Crystal; Symmetry; Case; Theory; Remark; Result
AuRuTi4; P4/mmm; +3.6% [001] uniaxial strain; DFT (PBEsol); doubtful; energy relative to the unstrained cell 6.637 meV/atom
CuSrTeO6; P-31c; (0001)-plane biaxial strain: +1.6%; PET-OMat-S (machine-learned potential); -; "energy relative to the unstrained cell 4.769 meV/atom; mean in-plane stress, positive in tension 3.296 GPa"
δ-oxovanadium(V) phosphate; -; -1% [001] uniaxial strain; WC; -; "energy relative to the unstrained cell 0.638 meV/atom; uniaxial stress, positive in tension -1.639 GPa"
IrCsF6; R-3m; uniaxially strained by +1.5% along [0001], zero transverse strain; MACE-MPA-0 (machine-learned potential); -; "energy relative to the unstrained cell 0.399 meV/atom; uniaxial stress, positive in tension 0.397 GPa"
NiHf8Ge3; P422; [100], [001] shear strain component = +4.5%; MACE-MPA-0 (machine-learned potential); -; "energy relative to the unstrained cell 9.423 meV/atom; shear stress 3.502 GPa"
Al5GaInP7; R3m; (0001)-plane biaxial strain: +2%; GFN1-xTB (tight binding); -; "energy relative to the unstrained cell 7.673 meV/atom; mean in-plane stress, positive in tension 2.683 GPa"
Cu3Co3Fe2; P-4m2; +1% [110] uniaxial strain; PET-OMat-S (machine-learned potential); -; "energy relative to the unstrained cell 0.601 meV/atom; uniaxial stress, positive in tension 1.677 GPa"
Sc2In3N5; C2/m; +2% [001] uniaxial strain; PET-OMAD-S (machine-learned potential); -; "energy relative to the unstrained cell 4.462 meV/atom; uniaxial stress, positive in tension 5.966 GPa"
stannite CZGeS; -; uniaxially strained by +3% along [001], zero transverse strain; PET-OMat-S (machine-learned potential); -; "energy relative to the unstrained cell 5.376 meV/atom; uniaxial stress, positive in tension 2.963 GPa"
NbBaP2O8; P-3m1; [0001], [1-100] shear strain component = +1.12%; DFT (PBEsol); -; "energy relative to the unstrained cell 0.240 meV/atom; shear stress 0.473 GPa"
Si5Ge6C; P3m1; uniaxially strained by +1.5% along [0001], zero transverse strain; DFT (PBEsol); -; "energy relative to the unstrained cell 2.488 meV/atom; uniaxial stress, positive in tension 2.747 GPa"
SnNd2LaO; P4/mmm; (001)-plane biaxial strain: -2%; PET-OMat-S (machine-learned potential); -; "energy relative to the unstrained cell 8.922 meV/atom; mean in-plane stress, positive in tension -3.083 GPa"
KClF6; R-3m; +1.6% biaxial strain in the (11-20) plane, other dimensions held; BLYP+D3; -; "energy relative to the unstrained cell 2.040 meV/atom; mean in-plane stress, positive in tension 1.284 GPa"
keatite (silicon(IV) oxide); P4_32_12; -1.5% [110] uniaxial strain; Vashishta (force field); -; "energy relative to the unstrained cell 0.454 meV/atom; uniaxial stress, positive in tension -0.688 GPa"
Sn2Rh; Cmce; +2% (010) biaxial strain, out-of-plane dimension fixed; MACE-MPA-0 (machine-learned potential); -; "energy relative to the unstrained cell 10.27 meV/atom; mean in-plane stress, positive in tension 3.721 GPa"
Fe2PdAl2B2; Cmmm; -2.4% biaxial strain in the (001) plane; PET-OMat-S (machine-learned potential); -; "energy relative to the unstrained cell 12.37 meV/atom; mean in-plane stress, positive in tension -8.172 GPa"
C2H4O2SSe; Pc; -3% uniaxial strain along [010]; r²SCAN+D3(BJ); -; "energy relative to the unstrained cell 0.744 meV/atom; uniaxial stress, positive in tension -0.689 GPa"
GaZnNi4Hf2; P-3m1; +0.8% [1-100] uniaxial strain; PET-OMat-S (machine-learned potential); -; "energy relative to the unstrained cell 0.484 meV/atom; uniaxial stress, positive in tension 1.329 GPa"
CsCl-type AlPd; -; (001)-plane biaxial strain: -0.8%; DFT (r2SCAN); doubtful: the k-mesh, or the interpolation on it, may be too coarse; "energy relative to the unstrained cell 0.056 meV/atom; mean in-plane stress, positive in tension -0.586 GPa"
Bi4Se3Te3; R3m; uniaxially strained by +2.4% along [11-20], zero transverse strain; BEEF-vdW; -; "energy relative to the unstrained cell 3.497 meV/atom; uniaxial stress, positive in tension 1.353 GPa"
ZnAgTe2; I-42d; uniaxially strained by +3% along [110], zero transverse strain; PET-OMat-S (machine-learned potential); -; "energy relative to the unstrained cell 4.842 meV/atom; uniaxial stress, positive in tension 1.691 GPa"
In4P2BiSb; Pmm2; -0.5% [100] uniaxial strain; DFT (r2SCAN); -; "energy relative to the unstrained cell 0.177 meV/atom; uniaxial stress, positive in tension -0.352 GPa"
aluminium diboride; P6/mmm; +2% [1-100] uniaxial strain; PET-OMat-S (machine-learned potential); -; "energy relative to the unstrained cell 5.392 meV/atom; uniaxial stress, positive in tension 9.985 GPa"
Pb4SSe2Te; F222; +3% biaxial strain in the (110) plane; DFT (r2SCAN); -; "energy relative to the unstrained cell 14.82 meV/atom; mean in-plane stress, positive in tension 2.521 GPa"
VNa2S2F; C2/m; [010], [100] shear strain component = +2.25%; hybrid DFT (HSE06); -; "energy relative to the unstrained cell 1.001 meV/atom; shear stress 0.866 GPa"
Hg2Cd5Te7; R3m; (0001)-plane biaxial strain: +1.5%; DFT (PBEsol); -; "energy relative to the unstrained cell 3.180 meV/atom; mean in-plane stress, positive in tension 1.049 GPa"
L10 PtCo; P4/mmm; (001)-plane biaxial strain: +1.5%; MEAM (force field); -; "energy relative to the unstrained cell 5.492 meV/atom; mean in-plane stress, positive in tension 4.228 GPa"
Ga2CuIr2FeTi2; P-4m2; (001)-plane biaxial strain: -1.5%; DFT (r2SCAN); doubtful; "energy relative to the unstrained cell 5.685 meV/atom; mean in-plane stress, positive in tension -4.314 GPa"
bismuth orthoniobate; Cmc2_1; +1% [100] uniaxial strain; PET-OMat-S (machine-learned potential); -; "energy relative to the unstrained cell 1.025 meV/atom; uniaxial stress, positive in tension 2.275 GPa"
NiPd3PtFe5; P4mm; (100)-plane biaxial strain: -0.5%; SevenNet-l3i5 (machine-learned potential); -; "energy relative to the unstrained cell 0.500 meV/atom; mean in-plane stress, positive in tension -1.166 GPa"
PdKF6; R-3m; -1.2% [1-100] uniaxial strain; MACE-MPA-0 (machine-learned potential); -; "energy relative to the unstrained cell 0.050 meV/atom; uniaxial stress, positive in tension -0.072 GPa"
cadmium metasilicate; P2_1/c; +1% [010] uniaxial strain; DFT (r2SCAN); -; "energy relative to the unstrained cell 0.670 meV/atom; uniaxial stress, positive in tension 1.684 GPa"